harmonic transition-state theory on rev-vdW-DF2 run on reaction Cu(dmap)* → Cu(CH3N(CH2)CH2CH(CH3)O)* + H* on Al/Cu-terminated θ-CuAl2(101), dmap: 1-dimethylamino-2-propoxide (remark: this method missed its lab check on barriers; the surface itself rearranges) finished: log10 of the site-normalized backward rate constant in s⁻¹ at unit coverages, 300 °C = 0.3
r2SCAN-D4//ωB97X-D3(BJ) run on the gas-phase protolysis MoO2(OH)Cl + H2O → MoO2(OH)2 + HCl (remark: the same calculation in ωB97M-V missed its lab check on transition metals' reaction enthalpies) finished: enthalpy of reaction at 298 K = 24.1 kJ/mol
r2SCAN+rVV10//rev-vdW-DF2 run on reaction AlH3(N(CH3)3)* → AlH2(N(CH3)3)* + H* on Al-terminated Al3Ta(110) precovered with 8.6 CH3O per nm², cell cross-section 1.4 nm^2 (remark: the same calculation in rev-vdW-DF2 missed its lab check on clean surfaces' barriers; the layer has a lower arrangement that the search missed; the surface itself rearranges; the layer rearranges into a higher form than its reference, and a lower one may exist; any barrier to entering the layer is left out; only an estimate, as no saddle converged) finished: transition-state level on the energy profile, with the gas-phase reactant as zero = 0.07 eV
r2SCAN meta-GGA run on interstitial H at the coincidence interface of Al-terminated θ-CuAl2(001) with Ta-terminated WC-type TaN(0001), one solute atom per 1.08 nm², matched at 3:15 surface cells, rotated by 15°, TaN strained by 0.1% and -3.7% (remark: this method missed its lab check; an idealized interface, with no sites tried inside the TaN; the host has moments that may be an artifact; the conductor would break within itself first; the fracture surfaces are metastable) finished: Rice-Wang ΔW_sep per solute, solute retained on the cleaved TaN surface (< 0 embrittling) = -1.46 eV, ΔW_sep (solute on the TaN fracture surface) = -0.22 J/m^2
harmonic transition-state theory on rev-vdW-DF2 run on *AlI4 → *AlI3 + *I on Al3Ti(110) (Al-terminated) (remark: this method missed its lab check on barriers; a pose with a barely broken bond is lower) finished: log10 of the rate constant of the forward reaction in s⁻¹ at 200 °C = 7.2, log10 of the rate constant of the forward reaction in s⁻¹ at 300 °C = 8.1, log10 of the rate constant of the forward reaction in s⁻¹ at 400 °C = 8.7
optB86b-vdW run on HfSSe (S-Hf-Se from the top) on HfS2 halfway between AbC AcB and AbC BaC stacking, bottom-up stacking notation, uppercase anions, strained into a commensurate 1×1 cell (remark: not checked against measurements) finished: potential step ΔV (upper minus lower vacuum) = 0.9 mV
LDA on r2SCAN+rVV10 geometries run on a shorted capacitor of polar (Pca21) Hf0.5Zr0.5O2 (111) between Ir(111) electrodes, 6 cation planes thick, ordered alloy, fcc Ir strained to fit the film, abrupt single-domain model, polarization counted from cubic fluorite, with 1 O removed for each outermost cation at its top interface, polarized away from the top interface (remark: not checked against measurements) finished: change in electron barrier height at the top interface relative to the stoichiometric interface = -0.44 eV
transition-state theory with Eckart tunneling on PW6B95-D3(BJ)//ωB97X-D3(BJ) run on gas-phase ligand exchange via proton transfer Ga(CH3)3 + CH3C(O)OH → Ga(CH3C(O)O)(CH3)2 + CH4 (remark: the same calculation in ωB97M-V missed its lab check on rates; overstated, as the saddle lies below the reactants) finished: log10 of the high-pressure-limit rate constant (cm³ molecule⁻¹ s⁻¹) at 100 °C = -12.0, log10 of the high-pressure-limit rate constant (cm³ molecule⁻¹ s⁻¹) at 200 °C = -12.5, log10 of the high-pressure-limit rate constant (cm³ molecule⁻¹ s⁻¹) at 300 °C = -12.9, log10 of the high-pressure-limit rate constant (cm³ molecule⁻¹ s⁻¹) at 400 °C = -13.1
PBE0-D3(BJ)/SMD//B3LYP-D4 run on the aqueous cleavage of the Si-C bond of SiF3-CH2SiH3 (a cluster model of SiC or SiCO) by water (helped by ethylenediamine), 3 further explicit waters, etchant at 1 mol/L, associative path (remark: this method missed its lab check; the change with temperature is unreliable) finished: log10(k_Eyring/s⁻¹) per bond at 80 °C with 1 mol/L etchant = -7.0
BEEF-vdW on rev-vdW-DF2 geometries run on bare CoSi2(111), ending in a Si-Co-Si trilayer, ordered monolayer of the carboxylic acid C9H18O2 (R-COOH → RCOO* + ½ H2, R = octyl), coverage 5.47 molecules nm⁻², 2 per surface cell (remark: not checked against measurements; includes a rearrangement of the surface) finished: monolayer formation energy per molecule from the uncoated substrate and the vapor (negative values favorable) = -0.38 eV
LAK on r2SCAN geometries run on amorphous In-Ga-Zn oxide (In:Ga:Zn = 4:1:1), O atom (bonded to 3 In; 3.83 Å from the defect) at an O vacancy (charge +2; the missing O was bonded to 3 In; nearest metals In at 2.3 Å, In at 2.4 Å, In at 2.8 Å, In at 3.6 Å and In at 3.6 Å) (remark: such values missed their lab check; a learned potential made the glass; includes a lasting rearrangement of the glass) finished: C_Q(¹⁷O) = 5.36 MHz
DFT (PBEsol) run on interstitial O at the Σ7 (21-30) twin boundary in WC-type TaN, Γ = 1/0.90 atoms/nm² (remark: not checked against measurements) finished: E_seg at the most stable site, relative to a bulk TaN interstitial site (negative = bound) = -4.01 eV
B3LYP-D4/C-PCM run on first transition state for breaking the Si-N bond between Si(NH2)(OH)2 and NHSiH3 (SiN cluster model) by HF together with H3PO4 in aqueous solution, 3 further explicit waters, etchant at 1 mol/L, its parts already together, associative path; at this point: Si-O forms finished: Si–N distance to the leaving group = 1.703 angstrom, imaginary frequency magnitude = 64 cm-1, silicon–oxygen separation along the forming bond = 2.791 angstrom, bond angle between the attacking and departing groups = 82 degrees
optB88-vdW//rev-vdW-DF2 run on cyclo[C(CH2O)CHCHCHCH]* → cyclo[C(CH2)CHCHCHCH]* + O* on Rh(100) (remark: not checked against measurements) finished: energy of reaction with all species adsorbed separately = -0.32 eV
RPBE on rescaled rev-vdW-DF2 geometries run on inward diffusion of N at the Si-terminated (021) face of the C49 phase of TiSi2, axes a < c < b, the most weakly bound atom of an adsorbed layer of 4.9 N atoms/nm² (4 per cell), with the others left on the surface, from its most stable site on the surface to that up to 2.37 Å deep (remark: not checked against measurements; the real surface would probably be partly covered by its own adatoms) finished: energy barrier for the entire pathway, neglecting zero-point vibrational energy = 1.40 eV
LC-ωPBE run on silicon dangling bond with two O back-bonds and one Si back-bond near the SiO2/Si(110) interface, 1.4 Å into the amorphous SiO2 from interface 1, total charge 0, reaction: among the atoms of Si• + H2S, a step that breaks S-H and forms Si-H (remark: one path at one site in one model; the reactants have a lower arrangement; not checked against measurements) finished: EIS relative to neutral DB + H2S(g) = 0.75 eV